Calculated properties

Compound; Symmetry; System; Theory; Remark; Result
Cd2Hg3S2Te3; No. 8; -; Stillinger-Weber (force field); -; lowest q = 0 optical phonon frequency ν_opt (minus sign if imaginary) 39.41 cm-1
BaEuAg2Cu2Ge4; C222; +2% uniaxial strain along [001]; HSE06; -; "spin polarization near the Fermi level 1.75 %; maximum local spin moment 6.946 Bohr magnetons"
Cl4In2RbTl; No. 10; -; HSE06; doubtful: it includes the strain energy of another functional's geometry; formation energy -1.17 eV/atom
MnNa2O8P2Sr; No. 164; -; SevenNet-l3i5 (machine-learned potential); -; lowest q = 0 optical phonon frequency ν_opt (minus sign if imaginary) -95.87 cm-1
F2OTi; No. 65; in the NbOF2 lattice; r²SCAN; -; B_0 76 GPa
AsBiBr2Ca8Te4; No. 21; -; CAM-B3LYP; -; calculated electronic band gap 4.02 eV
InLa2O6Sc; No. 14; at 3 GPa; GGA-PBEsol; doubtful; directional harmonic mean hole mass ⟨1/m_h*⟩⁻¹ 1.367 m_e
CCrNTi3; No. 38; 120° spiral magnetic order; GGA-PBEsol; -; V/N 11.6 Å³ per atom